Crystal	Symmetry	experimental value	Theory	Result
YbRbP₄O₁₂	P2₁/c	-	r2SCAN meta-GGA	Yb magnetic moment 0.97 Bohr magnetons
Pt₁₄VTa	P4/mmm	-	r2SCAN meta-GGA	electronic density of states at the Fermi level N(EF) 0.94 per eV per atom
Mg₂B	R3̄m	-	r2SCAN meta-GGA	imaginary part of the interband dielectric function at 0.5 eV 141; imaginary part of the interband dielectric function at 0.75 eV 65; imaginary part of the interband dielectric function at 1 eV 33; imaginary part of the interband dielectric function at 1.25 eV 25; imaginary part of the interband dielectric function at 1.5 eV 19; imaginary part of the interband dielectric function at 2 eV 20
SnCaRb₂Br₆	P2₁/c	-	r2SCAN+rVV10	theoretical direct band gap with SOC 3.45 eV
Zn2GaAsO6	C2/c	-	r2SCAN meta-GGA	elastic shear modulus 64.4 GPa; Young's modulus 172 GPa; lateral contraction ratio ν 0.34; density 5.89 g cm⁻³; incompressibility K 174 GPa; universal anisotropy index (5G_V/GR + KV/KR − 6) 1.6
HgIn4Te3	Pmn21	-	r2SCAN+rVV10	stiffness coefficient c44 7.6 GPa; stiffness coefficient c55 7.1 GPa; stiffness coefficient c66 7.0 GPa
Pd₄Cu₃LaO₁₂	Im3̄	-	r2SCAN+U	atomic volume 10.7 Å^3/atom
SnAg₂Mg₂	P4/mbm	-	r2SCAN meta-GGA	elastic shear modulus 15.6 GPa; Young's modulus 43.2 GPa; lateral contraction ratio ν 0.39; density 6.37 g cm⁻³; incompressibility K 63.7 GPa; universal anisotropy index (5G_V/GR + KV/KR − 6) 3.0
AuY₄Se₃	Cmmm	-	r2SCAN meta-GGA	n(Y 4d) per atom summed over filled states 2.1; yttrium 4d band centre (filled states only, Fermi level at zero) -3.03 eV; n(Au 5d) per atom summed over filled states 9.5; gold 5d band centre (filled states only, Fermi level at zero) -5.31 eV; n(Se 4p) per atom summed over filled states 4.6; selenium 4p band centre (filled states only, Fermi level at zero) -4.72 eV
ScMnCu4Al2	P4/mmm	-	r2SCAN meta-GGA	mean Bader charge on scandium atoms 1.49 e; mean Bader charge on manganese atoms 0.63 e; mean Bader charge on copper atoms -1.05 e; mean Bader charge on aluminum atoms 1.04 e
Sn₃Te₃Se	P2₁/m	-	r2SCAN+rVV10	elastic shear modulus 18.7 GPa; Young's modulus 48.3 GPa; lateral contraction ratio ν 0.29; density 6.28 g cm⁻³; incompressibility K 37.4 GPa; universal anisotropy index (5G_V/GR + KV/KR − 6) 1.1
TiHfCSe	P6₃mc	-	r2SCAN meta-GGA	hafnium 5d density of states at the Fermi energy per eV per hafnium atom 0.28; titanium 3d density of states at the Fermi energy per eV per titanium atom 0.59; carbon 2p density of states at the Fermi energy per eV per carbon atom 0.027; selenium 4p density of states at the Fermi energy per eV per selenium atom 0.029
PaCrCoO₆	P1̄	-	r2SCAN+U	minimum chromium–oxygen bond distance d_min 1.62 Å; minimum cobalt–oxygen bond distance d_min 1.99 Å; minimum protactinium–oxygen bond distance d_min 2.02 Å
AmNpRa₂O₆	P1̄	-	r2SCAN+U	atomic volume 17.6 Å^3/atom
CaZn2	Fd-3m	CaZn2 (Imma): formation enthalpy -22.5 kcal/mol (298 K)	r2SCAN meta-GGA	formation energy from the elements -0.28 eV/atom
Sc3Co	Pnma	-	r2SCAN meta-GGA	largest sphere-integrated spin magnetic moment 0.74 Bohr magnetons; avg. spin splitting (VBM − 1 eV to VBM) 0.017 eV; splitting between spin-up and spin-down bands averaged over the bottom 1 eV of empty states 0.014 eV; maximal spin polarization P of the charge current 7 %; energy of the lowest competing magnetic order relative to the lowest altermagnetic order 2.3 meV per magnetic atom
MnVP₂O₈	P2₁/m	-	HSE06 hybrid DFT	size of the largest magnetic moment inside any manganese atomic sphere 4.13 Bohr magnetons; size of the largest magnetic moment inside any vanadium atomic sphere 0.83 Bohr magnetons
BeIn2I4	P21	-	r2SCAN+rVV10	atomic volume 36.1 Å^3/atom
Cu₄Mg₂Sr₃	C2/m	-	r2SCAN meta-GGA	optical dielectric constant (real part, 633 nm) -11; ε2 at 633 nm 8.4
Au₃Cu₃Mn	P6₃/m	-	r2SCAN meta-GGA	atomic volume 14.8 Å^3/atom
AlAg₂Y₆	Immm	-	r2SCAN meta-GGA	n(Y 4d) per atom summed over filled states 2.0; yttrium 4d band centre (filled states only, Fermi level at zero) -1.30 eV; n(Ag 4d) per atom summed over filled states 9.7; silver 4d band centre (filled states only, Fermi level at zero) -5.47 eV; n(Al 3p) per atom summed over filled states 2.6; aluminum 3p band centre (filled states only, Fermi level at zero) -1.73 eV
Bi₄Ni₂Mg	Cmcm	-	r2SCAN+rVV10	imaginary part of the interband dielectric function at 0.5 eV 59; imaginary part of the interband dielectric function at 0.75 eV 37; imaginary part of the interband dielectric function at 1 eV 27; imaginary part of the interband dielectric function at 1.25 eV 24; imaginary part of the interband dielectric function at 1.5 eV 25; imaginary part of the interband dielectric function at 2 eV 19
NbTa₂B₄	Immm	-	r2SCAN meta-GGA	n(Ta 5d) per atom summed over filled states 4.0; tantalum 5d band centre (filled states only, Fermi level at zero) -3.76 eV; n(Nb 4d) per atom summed over filled states 4.1; niobium 4d band centre (filled states only, Fermi level at zero) -4.42 eV; n(B 2p) per atom summed over filled states 2.5; boron 2p band centre (filled states only, Fermi level at zero) -5.58 eV
Ni₂La₃Ge₇	Cmmm	-	r2SCAN meta-GGA	unscreened free-carrier plasma energy ħω_p 3.40 eV; minimum principal-axis bare plasma energy ħω_p,min 2.27 eV; lowest plasmon energy 14.93 eV; −ε′/ε″ (633 nm) 0.22; solar absorptance αs (opaque) 39 %; daylight transmission at 10 nm thickness 24 %